DFT results

Calculations on solid Fe2(C3H6Se2)(CO)6 (C3H6Se2 has SMILES [Se-]CCC[Se-]) (molecular crystal, space group P21, 2 formula units per primitive cell, an ordered model of a disordered crystal) with rev-vdW-DF2 yield a mean Fe-C bond length of 1.766 Å, a mean Fe-Se bond length of 2.383 Å, a mean bridged Fe-Fe distance of 2.566 Å, a shortest intermolecular C-H contact of 2.71 Å, a shortest intermolecular O-H contact of 2.52 Å and a shortest intermolecular Se-H contact of 2.94 Å.